Simulation summary

DFT-PBEsol run on Ba3Cu2Fe2O5Se2 (Fmmm), Zn atom occupying a Cu lattice site (Zn_Cu), 1-in-4 replacement (remark: not the ground state; doubtful: it relaxed to a cell whose proportions differ from the given one's by over 8%) finished: density of states N(E) averaged over approximately EF ± 0.4 eV = 0.304 states/eV per atom, spin polarisation near the Fermi level = -45.66 %, net μ_spin per cell = 15.9 Bohr magnetons, maximum spin magnetic moment on a single atom = 3.141 Bohr magnetons
DFT (r2SCAN) run on V6MnCo (P4/mmm), neutral antisite Mn on the Co sublattice (Mn_Co), pure-element reservoirs, 32-atom supercell finished: formation enthalpy = 0.01 eV
PBEsol+SOC run on MoFe4(110) surface (I4/m), 4.5 Å thick layer (remark: doubtful) finished: E_surf = 3.15 J m⁻²
DFT (r2SCAN) run on Sn3Si5C3Ge5 (Pm), P substituting for Ge (site 1 of 5), 1 in 10 finished: a = 6.562 Å, length of lattice vector b = 3.762 Å, lattice parameter c = 12.50 Å, mean dopant–neighbour distance over the 4 closest atoms = 2.316 Å, relative change in volume per atom = -1.007 %